Computed values

Task: estimate the r2SCAN result for an In atom (bonded to 5 O; 3.73 Å from the defect) at an O vacancy holding one H (charge -1; as H on metal; the missing O was bonded to 2 In, 1 Ga and 1 Zn; nearest metals Zn at 2.1 Å, Ga at 2.2 Å, In at 2.6 Å, Ga at 3.2 Å and In at 3.2 Å) in amorphous InGaZnO₄ with a low mass density of 4.75 g cm⁻³ (remark: not checked against measurements; a learned potential made the glass; it may ionize in a larger cell; metals trap two of the electrons, and in HSE06 such forms are almost never as stable as charge +1; includes a lasting rearrangement of the glass; without the cell's charged background, about 0.2 eV higher per unit of positive charge; with the core hole its sign may differ).
Answer: In 1s BE shift (initial state only) vs. mean In BE of the defect-free film -0.15 eV and initial-state ΔBE(In 1s) vs. the same atom without the defect 0.11 eV